First-principles data

[r2SCAN] low-density non-crystalline InGaZnO4 (mass density 4.75 g/cm³), O atom (bonded to 1 Ga and 2 Zn at 1.83 to 1.93 Å), sample 5, generated by quenching, no defect introduced (remark: such values missed their lab check; a learned potential made the glass): ¹⁷O quadrupole coupling constant (C_Q) = 4.63 MHz, η (EFG) = 0.61